Computed values

Ga2TaTe5 (P-1) by r²SCAN+rVV10 => ρ_calc 6.52 g/cm3, formation energy with respect to competing phases 53 meV/atom, energy of cohesion 3.71 eV/atom, electronic density of states at the Fermi level N(E_F) 0.12 per eV per atom
cubic Ag3BiFe4O12 (Im-3) by DFT (r2SCAN) => ρ_calc 7.26 g/cm3, formation energy with respect to competing phases 25 meV/atom, energy of cohesion 4.23 eV/atom
tetragonal CuMg2GaS4 (I-42m) by DFT (r2SCAN) => ρ_calc 3.13 g/cm3, formation energy with respect to competing phases 38 meV/atom, energy of cohesion 3.90 eV/atom
rhombohedral In3WO6 (R3) by r²SCAN+U => ρ_calc 7.98 g/cm3, formation energy with respect to competing phases 94 meV/atom, electronic density of states at the Fermi level N(E_F) 0.02 per eV per atom